Simulation summary

Within PBE+D3(BJ), Hf2S2SeTe [P3m1] (on the lattice of Mo2S2SeTe) is found to have an average distance from each atom to its closest neighbor of 2.567 angstrom and an average distance from the Hf site to its 6 nearest neighbors of 2.617 angstrom.

In3SbBi2 [Pmm2] ((001)-plane biaxial strain: +2%, cell clamped out of plane) was studied in DFT (PBEsol), where its average distance from each atom to its closest neighbor equals 3.077 angstrom, its minimum distance from Sb to its nearest neighbors equals 3.048 angstrom and its distance from Sb to its farthest first-shell neighbor equals 3.051 angstrom.

Ga2NP [P-6m2] (constrained to the Al2NP lattice) was studied in r²SCAN+D3(BJ), where its average distance from each atom to its closest neighbor equals 2.070 angstrom and its average distance from the Ga site to its 3 nearest neighbors equals 2.070 angstrom.

Within rev-vdW-DF2, NbMoTe4 [P-6m2] (+3.6% biaxial strain in the (0001) plane, other dimensions held) is found to have an average distance from each atom to its closest neighbor of 2.797 angstrom, a minimum distance from Nb to its nearest neighbors of 2.819 angstrom and a distance from Nb to its farthest first-shell neighbor of 2.819 angstrom.

Within DFT (PBEsol), RhAl3 [P-6m2] (constrained to the CoAl3 lattice) is found to have an average distance from each atom to its closest neighbor of 2.562 angstrom and an average distance from the Rh site to its 6 nearest neighbors of 2.503 angstrom.

Within DFT (PBE), a 2D sheet of copper(I) iodide (uniaxial strain ε_yy = -3%, y in-plane and ⊥ shortest lattice vector) is found to have an average distance from each atom to its closest neighbor of 2.677 angstrom, a vertical distance between the top and bottom atoms of 3.491 angstrom, a minimum distance from I to its nearest neighbors of 2.677 angstrom and a distance from I to its farthest first-shell neighbor of 2.677 angstrom.

Zr2Ni [I4/mcm] ((001)-plane biaxial strain: +2.4%, cell clamped out of plane) was studied in DFT-LDA, where its average distance from each atom to its closest neighbor equals 2.684 angstrom, its minimum distance from Zr to its nearest neighbors equals 2.753 angstrom and its distance from Zr to its farthest first-shell neighbor equals 3.452 angstrom.

InGa2As2P [P3m1] (constrained to the InAl2As2P lattice) was studied in DFT (PBEsol), where its average distance from each atom to its closest neighbor equals 2.455 angstrom and its average distance from the Ga site to its 4 nearest neighbors equals 2.451 angstrom.

silica [Pna2_1] (ε = +3.6% along [010], all other strain components zero) was studied in DFT (PBEsol), where its average distance from each atom to its closest neighbor equals 1.619 angstrom, its minimum distance from O to its nearest neighbors equals 1.619 angstrom and its distance from O to its farthest first-shell neighbor equals 1.620 angstrom.

Within DFT (PBEsol), Sn6C5 [C2/m] (+4.5% shear strain between [010] and [001]) is found to have an average distance from each atom to its closest neighbor of 2.337 angstrom, a minimum distance from C to its nearest neighbors of 2.322 angstrom and a distance from C to its farthest first-shell neighbor of 2.477 angstrom.

corundum-type In2O3 [R-3c] (+2% biaxial strain in the (0001) plane, other dimensions held) was studied in DFT (PBE), where its average distance from each atom to its closest neighbor equals 2.192 angstrom, its minimum distance from In to its nearest neighbors equals 2.192 angstrom and its distance from In to its farthest first-shell neighbor equals 2.317 angstrom.

Within DFT-LDA, a sheet of SnGeSeTe (+1.6% uniaxial strain in its plane, at right angles to a shortest lattice vector, other dimensions held) is found to have an average distance from each atom to its closest neighbor of 2.678 angstrom, a vertical distance between the top and bottom atoms of 2.779 angstrom, a minimum distance from Se to its nearest neighbors of 2.661 angstrom and a distance from Se to its farthest first-shell neighbor of 2.665 angstrom.

rutile molybdenum dioxide (constrained to the PtO2 lattice) was studied in DFT (PBEsol), where its average distance from each atom to its closest neighbor equals 1.961 angstrom and its average distance from the Mo site to its 6 nearest neighbors equals 2.001 angstrom.

Sr2ZrHfO6 [I4/m] ((110)-plane biaxial strain: +3%, cell clamped out of plane) was studied in DFT (PBEsol), where its average distance from each atom to its closest neighbor equals 2.214 angstrom, its minimum distance from O to its nearest neighbors equals 2.073 angstrom and its distance from O to its farthest first-shell neighbor equals 2.145 angstrom.

BiAlO3 [R3m] (+3% biaxial strain in the (0001) plane, other dimensions held) was studied in r2SCAN meta-GGA, where its average distance from each atom to its closest neighbor equals 1.958 angstrom and its minimum distance from O to its nearest neighbors equals 1.889 angstrom.

sodium niobate [Amm2] (ε = -3% along [010], all other strain components zero) was studied in DFT (PBEsol), where its average distance from each atom to its closest neighbor equals 2.012 angstrom, its minimum distance from Nb to its nearest neighbors equals 1.869 angstrom and its distance from Nb to its farthest first-shell neighbor equals 2.059 angstrom.

Within DFT (PBE), GaNbCGe [R3m] (constrained to the GaVCGe lattice) is found to have an average distance from each atom to its closest neighbor of 2.095 angstrom and an average distance from the Nb site to its 3 nearest neighbors of 2.036 angstrom.

Within DFT (PBEsol), SnGeO4 [Pmn2_1] (ε = +4.5% along [100], all other strain components zero) is found to have an average distance from each atom to its closest neighbor of 1.960 angstrom, a minimum distance from Ge to its nearest neighbors of 1.877 angstrom and a distance from Ge to its farthest first-shell neighbor of 2.026 angstrom.

Within DFT (PBE), BNbC2 [R3m] (constrained to the BVC2 lattice) is found to have an average distance from each atom to its closest neighbor of 1.701 angstrom and an average distance from the Nb site to its 4 nearest neighbors of 1.999 angstrom.

M'-yttrium tantalate ((010)-plane biaxial strain: +2%, cell clamped out of plane) was studied in DFT (PBE), where its average distance from each atom to its closest neighbor equals 2.006 angstrom, its minimum distance from Y to its nearest neighbors equals 2.328 angstrom and its distance from Y to its farthest first-shell neighbor equals 2.666 angstrom.

Within DFT (PBE), ZrTi3Si8 [C222] (+1.5% biaxial strain in the (001) plane, other dimensions held) is found to have an average distance from each atom to its closest neighbor of 2.588 angstrom, a minimum distance from Ti to its nearest neighbors of 2.578 angstrom and a distance from Ti to its farthest first-shell neighbor of 2.900 angstrom.

Ti4C3N [R-3m] (-2.25% biaxial strain in the (0001) plane, other dimensions held) was studied in DFT (PBE), where its average distance from each atom to its closest neighbor equals 2.110 angstrom, its minimum distance from N to its nearest neighbors equals 2.136 angstrom and its distance from N to its farthest first-shell neighbor equals 2.136 angstrom.

Within DFT (PBE), Pt8GeSi7 [Pm] ((001)-plane biaxial strain: +2.4%, cell clamped out of plane) is found to have an average distance from each atom to its closest neighbor of 2.449 angstrom, a minimum distance from Si to its nearest neighbors of 2.422 angstrom and a distance from Si to its farthest first-shell neighbor of 3.009 angstrom.

Within DFT (PBEsol), Ag3Cu3SnSb [Pmm2] ((001)-plane biaxial strain: +2%, cell clamped out of plane) is found to have an average distance from each atom to its closest neighbor of 2.768 angstrom, a minimum distance from Ag to its nearest neighbors of 2.776 angstrom and a distance from Ag to its farthest first-shell neighbor of 3.075 angstrom.